HSE06 run on BeCdZn2Te4 [Cm] finished: average distance from Be to its 4 nearest neighbors = 2.509 Å, average distance from Cd to its 4 nearest neighbors = 2.787 Å
r²SCAN run on monoclinic BeZnHg4TeSe5 [Cm, No. 8] finished: average distance from Be to its 4 nearest neighbors = 2.317 Å, average distance from Zn to its 4 nearest neighbors = 2.484 Å
r²SCAN run on monoclinic MgBe3H4F4 [C2, No. 5] finished: average distance from Be to its 4 nearest neighbors = 1.497 Å, average distance from Mg to its 4 nearest neighbors = 1.837 Å